- 4H-SiC [No. 186], chlorine substituting for carbon neighboring titanium substituting for silicon (ClC–TiSi), 4H polytype, charge -1, spin 1, on the quasi-cubic site of C and the quasi-cubic site of Si, about Cs symmetry, nucleus: Si with 4 C at 1.81 to 1.91 Å, 3.17 Å from the atom with the most spin, mean of 4 alike: HSE (remark: the isotropic part lacks core polarization) smallest-magnitude principal value of the ²⁹Si hyperfine tensor -7.75 MHz, ²⁹Si principal hyperfine coupling constant (intermediate in magnitude) -8.54 MHz, largest-magnitude principal component of A(²⁹Si) -9.86 MHz
- Si, substitutional gallium dopant neighboring a substitutional sulfur dopant (GaSi–SSi), charge 0, spin 1/2, about C3v symmetry, nucleus: Si with 4 Si at 2.36 Å, 4.5 Å from the atom with the most spin, mean of 3 alike: HSE (remark: probably depends on the cell's size; the isotropic part lacks core polarization) smallest-magnitude principal value of the ²⁹Si hyperfine tensor -8.23 MHz, ²⁹Si principal hyperfine coupling constant (intermediate in magnitude) -8.38 MHz, largest-magnitude principal component of A(²⁹Si) -8.45 MHz
- low quartz (SiO2), carbon substituting for oxygen neighboring an interstitial copper atom (C_O–Cu_i), charge +2, spin 1/2, about C1 symmetry, nucleus: Si with 3 O at 1.59 to 1.60 Å and 1 C at 1.85 Å, 1.85 Å from the atom with the most spin: HSE (remark: may be spin-contaminated; the isotropic part lacks core polarization) smallest-magnitude principal value of the ²⁹Si hyperfine tensor 29.2 MHz, ²⁹Si principal hyperfine coupling constant (intermediate in magnitude) 35.6 MHz, largest-magnitude principal component of A(²⁹Si) 37.8 MHz